K₂CoSe₂ in #71 by PBEsol -> mass density 3.90 g/cm^3, Fermi-level density of states 0.29 per eV per atom
WCrB₂ in #38 by r2SCAN -> mass density 11.21 g/cm^3, E_hull (compound itself excluded from the hull) -1 meV atom⁻¹, cohesive energy 6.36 eV per atom, Fermi-level density of states 0.52 per eV per atom